Simulation summary

r2SCAN meta-GGA gives chlorine at the coincidence-lattice interface of molybdenum (110) with the (0001) face of β-phase Si3N4 (1 solute per 1.05 nm², 15:2 surface unit cell match, twist angle 19.5°, Si3N4 strain 3.6% and 1.5%) (remark: this method missed its lab check; an idealized interface, with no sites tried inside the Si3N4; the fracture surfaces are metastable) a Rice-Wang change in work of separation per solute atom, solute on the Mo fracture surface (negative if embrittling) of -2.87 eV and a W_sep(segregated) − W_sep(clean), solute on the Mo free surface of -0.44 J/m^2.
r2SCAN meta-GGA predicts that H-doped Σ5 (310)[001] symmetric tilt grain boundary of bcc Mo (solute concentration at the boundary of 1 atom/0.78 nm²) (remark: only its sign was checked against measurements) has a Δ(2γ_int) per solute atom in the Rice-Wang model, solute at its most stable site on either fracture surface (negative = embrittling) of -0.61 eV and a solute-induced change in work of separation, with the solute at its most stable site on either fracture surface of -0.12 J/m^2.
r2SCAN meta-GGA gives oxygen at the coincidence-lattice interface between Ru(0001) and the Ta-terminated (0001) face of WC-type TaN (1 solute per 1.01 nm², 16:13 surface unit cell match, twist angle 13.9°, TaN strain 2.2% and 2.2%) (remark: this method missed its lab check; an idealized interface, with no sites tried inside the TaN; the host has moments that may be an artifact; the conductor would break within itself first) a ΔW_sep per solute atom (Rice-Wang), solute on the TaN fracture surface, negative for embrittlement of -3.06 eV and an areal change in work of separation caused by the solute (negative if embrittling), solute on the TaN fracture surface of -0.48 J/m^2.
r2SCAN meta-GGA predicts that Si-doped Σ5 (210)[001] symmetric tilt grain boundary of bcc W (solute concentration at the boundary of 1 atom/0.90 nm²) (remark: only its sign was checked against measurements) has a Δ(2γ_int) per solute atom in the Rice-Wang model, solute at its most stable site on either fracture surface (negative = embrittling) of -0.66 eV and a solute-induced change in work of separation, with the solute at its most stable site on either fracture surface of -0.12 J/m^2.
r2SCAN meta-GGA predicts that Mo at the Σ5 (210)[001] symmetric tilt grain boundary in fcc Ir (one solute atom per 0.83 nm²) (remark: only its sign was checked against measurements; the fracture surfaces are metastable) has a Δ(2γ_int) per solute atom in the Rice-Wang model, solute at its most stable site on either fracture surface (negative = embrittling) of -0.10 eV and a solute-induced change in work of separation, with the solute at its most stable site on either fracture surface of -0.02 J/m^2.
r2SCAN meta-GGA gives interstitial H at the metastable form of the coincidence interface of Si-terminated NiSi2(111) with O-terminated α-quartz SiO2(0001) (1 solute per 0.88 nm², 7:4 surface unit cell match, twist angle 19.1°, SiO2 strain 2.4% and 2.4%) (remark: this method missed its lab check; an idealized interface, with no sites tried inside the SiO2; the partner has distorted; the clean interface may be only metastable; the fracture surfaces are metastable; the conductor would break within itself first; the bare oxygen-rich face may have a lower form) a ΔW_sep per solute atom (Rice-Wang), solute on the NiSi2 fracture surface, negative for embrittlement of -0.23 eV and an areal change in work of separation caused by the solute (negative if embrittling), solute on the NiSi2 fracture surface of -0.04 J/m^2.
RPBE predicts that P at an Al site of the [1-10] Σ9 (221) symmetric tilt grain boundary in NiAl with the CsCl structure (solute concentration at the boundary of 1 atom/0.74 nm²) (remark: not checked against measurements; the cut leaves faces that lie above the crystal's plain ones) has a Δ(2γ_int) per solute atom in the Rice-Wang model, solute at its most stable site on either fracture surface (negative = embrittling) of -0.99 eV.
DFT (PBEsol) predicts that B at the Σ7 (0001) twist grain boundary in hcp Ru (one solute atom per 1.33 nm²) (remark: only its sign in r2SCAN was checked against measurements) has a Δ(2γ_int) per solute atom in the Rice-Wang model, solute at its most stable site on either fracture surface (negative = embrittling) of 0.25 eV.